Computed values

With HSE06, we obtain for BeZrO3 (space group R-3c) a calculated band gap of 5.7 eV. With G0W0 from r²SCAN, we obtain for HgBr (space group I4/mmm) (start: r²SCAN) a least direct gap by G0W0 from r2SCAN of 3.89 eV and an excess of the least direct gap over the band gap by G0W0 from r2SCAN of 0.60 eV. Calculations on Sr2CaH6 (space group P-3m1) with HSE06 yield a calculated least direct gap of 3.81 eV. Calculations on Ba(N3)2 (space group I4/mmm) with HSE06 yield a net magnetic moment of 0.0 μB per atom. With r²SCAN+rVV10, averaged at 300 K, we obtain for Ba4Cd2SbAs3 (space group Cm) a mean hole mass of 0.40 mₑ. Calculations on ZrNbB2 (space group Amm2) with PBE yield a density of 6.84 g/cm³, an energy above competing phases of 47 meV/atom, a cohesive energy of 7.16 eV/atom and a states at Fermi level of 0.37 per eV per atom. Calculations on AgBiSCl2 (space group Cmcm) with optB86b-vdW yield a formation energy of -0.7 eV per atom. Calculations on Ta5N6 (space group P63/mcm) with r2SCAN yield a net magnetic moment of 0.0 μB per atom. Calculations on SrZnO2 (space group P4/mmm) with HSE06 yield a formation energy of -2.0 eV per atom. Calculations on MgZrHg6 (space group Fm-3m) with anisotropic Eliashberg theory in PBEsol yield a superconducting temperature by anisotropic Eliashberg theory of 1.1 K. Calculations on BaSbO2Cl (space group Cmcm) with r2SCAN yield a calculated Kane energy of the transition across the least direct gap of 0.01 eV. With r²SCAN+rVV10, we obtain for baddeleyite-type NbON a formation energy of -2.1 eV per atom. With PBE0, we obtain for Na2CaZrO4 (space group P1) a volume of 13 Å³ per atom. Calculations on TbTl (space group Pm-3m) with r2SCAN yield a formation energy of -0.5 eV per atom. Calculations on Pb3Ti2O7 (space group Imm2) with r2SCAN yield a hole mass in the heaviest direction of 8.30 mₑ, a holes' distance to the next band at their edge of 0.53 eV, an electrons' least distance to the next band, among the states near their edge of 0.00 eV and a holes' least distance to the next band, among the states near their edge of 0.40 eV. With an independent-particle absorption spectrum (r²SCAN+rVV10, shifted to G0W0's gap), we obtain for MgTeCl6 (space group P-31c) a birefringence at 230 nm of 2.343 and a calculated height of the onset of absorption above the band gap of 0.11 eV. Calculations on CaAu5 (space group F-43m) with r2SCAN yield a density of 14.38 g/cm³, an energy above competing phases of 1 meV/atom, a cohesive energy of 3.64 eV/atom and a states at Fermi level of 0.25 per eV per atom. With r2SCAN, we obtain for Be3WN4 (space group P63mc) a net magnetic moment of 0.0 μB per atom. With r2SCAN, we obtain for CaNbO3 (space group Imma) (remark: the magnetic order is undecided) a net magnetic moment of 0.0 μB per atom. Calculations on Bi4O7 (space group Pnma) with r²SCAN+rVV10 yield a static dielectric constant of 43. Calculations on LiCuHfSe3 (space group Cmc21) (gap: HSE06, wavelength: 589, thickness: 500) with PBE with independent particles and HSE06's gap, at long wavelengths yield a long-wave refractive index by independent particles of 3.00 and a long-wave birefringence by independent particles of 0.455. Calculations on Na6SnSb (space group P-6m2) with r2SCAN yield a spin polarisation of the current, negative for the minority spin of 0.0 %, a lowest plasma frequency of any direction of 0.45 eV, a highest plasma frequency of any direction of 2.67 eV, a resistivity times mean free path of 42.7 10⁻¹⁶ Ω m², a resistivity times mean free path, along the best axis of 29.1 10⁻¹⁶ Ω m² and a resistivity times mean free path, along the worst axis of 616.8 10⁻¹⁶ Ω m². With HSE06, we obtain for LiAlSiS4 (space group P222) a calculated least direct gap of 4.40 eV. Calculations on Na2Nb2Si3O12 (space group P213) with r²SCAN, of the electrons alone, at long wavelengths yield a refractive index of 1.811 and a birefringence of 0.000. With PBEsol, we obtain for YNiSi (space group P-6m2) a density of 5.61 g/cm³ and a states at Fermi level of 0.81 per eV per atom. With r²SCAN+D4, we obtain for BiSbI4Cl2 (space group Cm) a mean electron effective mass of 0.45 electron masses. With r2SCAN, we obtain for NaTe2O6 (space group P2) an electronic permittivity of 3.57, a lowest optical vibration of -45 cm⁻¹ and a highest vibration at Γ, with the longitudinal shift of 776 cm⁻¹. With r²SCAN+rVV10, we obtain for CsNbBr6 (space group F-43m) a density of 3.97 g/cm³, an energy above competing phases of 33 meV/atom and a cohesive energy of 3.35 eV/atom. Calculations on InSn2I5 (space group I4/mcm) with r²SCAN+rVV10 yield a lowest optical vibration at Γ of -30 cm⁻¹ and a highest vibration at Γ, with the longitudinal shift of 147 cm⁻¹. Calculations on Ti2RuIr (space group Fm-3m) with PBEsol yield a net magnetic moment of 0.0 μB per atom. Calculations on Ba2ThZrO6 (space group P4/mbm) with r2SCAN yield a density of 6.98 g/cm³ and a cohesive energy of 6.85 eV/atom. With HSE06, we obtain for SrCaSi (space group P-62m) a calculated least direct gap of 0.24 eV.